The initial uptake of MoCl5 after the inhibitor acetylacetone (enol) (100 Pa; a full layer wherever it stays) on bare TiN(100) vs. a-SiO2, σ(OH) = 4.1 nm⁻² (precursor at 10 Pa) was studied in transition-state theory on rev-vdW-DF2//r2SCAN+rVV10 (no better than guessing on published processes) (remark: this method missed its lab check on sticking probabilities; first steps on ideal surfaces, not a film's selectivity; one patch of a glass that a learned potential made; the limits are for a further step that takes 1 s or no time; the slab has a lower form; this approach missed its lab check on selectivity; uptake on SiO2 may be too low; uptake on TiN(100) may be too high), where its lower-bound log₁₀ uptake-rate ratio, TiN(100)/SiO2, at 250 °C equals -4.1, its lower-bound log₁₀ uptake-rate ratio, TiN(100)/SiO2, at 400 °C equals -6.4, its lower-bound log₁₀ uptake-rate ratio, TiN(100)/SiO2, at 550 °C equals -7.8, its upper limit of lg(R_TiN(100)/R_SiO2) at T = 250 °C equals 2.0, its upper limit of lg(R_TiN(100)/R_SiO2) at T = 400 °C equals 2.5 and its upper limit of lg(R_TiN(100)/R_SiO2) at T = 550 °C equals -1.6.